the aqueous cleavage of the Si-O bond of SiF3-OSi(OSiH3)3 (a cluster model of SiO2) by F⁻, 3 further explicit waters, etchant at 1 mol/L, associative path; ωB97M-V/SMD//B3LYP-D4 (remark: this method missed its lab check; no saddle was found, so a constrained structure stands in for it); Gibbs energy of the first transition state relative to the separated reactants (Si-F forms, 25 °C) 28.9 kJ/mol
isolated B⁰–B⁰ atom pair, lowest-energy electronic state found; scalar-relativistic r²SCAN; highest occupied orbital energy (0.05 Å apart) -13.89 eV; highest occupied orbital energy (0.07 Å apart) -13.56 eV; highest occupied orbital energy (0.1 Å apart) -12.97 eV; highest occupied orbital energy (0.125 Å apart) -12.56 eV; highest occupied orbital energy (0.15 Å apart) -12.30 eV; highest occupied orbital energy (0.2 Å apart) -12.08 eV